Computed values

At the r²SCAN level, Cs2RbRhCl6 (space group Fm-3m) shows a theoretical minimum vertical band gap of 2.150 eV.
At the HSE06 level, ordered ZnGa₀.₅Al₁.₅O₄ (space group No. 166) shows a theoretical minimum vertical band gap of 5.553 eV.
At the DD-RSH-CAM level, NaCdPO₄ (space group No. 82) ((100) in-plane biaxial strain of +1.5%) shows a theoretical minimum vertical band gap of 8.320 eV.
At the HSE06 level, B₂NP (space group No. 26) ((100) in-plane biaxial strain of -3.6%, no out-of-plane cell relaxation) shows a theoretical minimum vertical band gap of 1.583 eV.
According to PBEsol, Ba₄N₂HCl (space group No. 166) has a theoretical minimum vertical band gap of 1.012 eV.
At the r²SCANh level, AcScTeO₆ (space group No. 149) shows a theoretical minimum vertical band gap of 4.641 eV.
At the evGW0@PBEsol level, SrClI (space group No. 62) shows a theoretical minimum vertical band gap of 5.496 eV.
According to HSE06, Ca2AuO2Br (space group R-3m) has a theoretical minimum vertical band gap of 4.107 eV and a directionally averaged hole effective mass (harmonic mean) of 0.855 mₑ.